DFT results

| Formula | Symmetry | Case | Theory | Remark | Result |
|---|---|---|---|---|---|
| Co2AgCu | I4/mmm | (100) slab, film thickness 5.3 Å | r²SCAN | - | mean distance to the nearest neighbour 2.512 Å; distance between the film's outermost nuclei 3.898 Å; shortest distance between two atoms 2.436 Å |
| RhPt2B | Pmmn | (100) slab, film thickness 6.9 Å | r²SCAN+SOC | - | density of states within about 0.2 eV of the Fermi level 0.757 states/eV per atom |
| Sn2S3Te | Pm | substitutional Ge on the Sn site (site 2 of 4), 1 out of 8 | optB88-vdW | - | density of states within about 0.4 eV of the Fermi level 0.204 states/eV per atom |
| SrCu | R-3m | - | HSE | - | computed band gap 0.0 eV |
| Cd3Al2GaAs3Se3 | Cm | - | PET-OMat-S (machine-learned potential) | - | volume 26 Å³/atom |
| Sr3Zn8Ga3 | P-1 | neutral Ga vacancy (5-fold site), 28-atom simulation cell | r²SCAN+D4 | - | density of states within about 0.4 eV of the Fermi level 0.373 states/eV per atom |
| La3CrAlS7 | P63 | neutral La interstitial, 24-atom cell, from the pure elements | WC | doubtful: it includes the strain energy of another functional's geometry | defect formation energy 1.4 eV |
| CdIn4P4Se | R3m | (11-20) surface, 6.3 Å film | HSE | - | electron affinity 4.3 eV |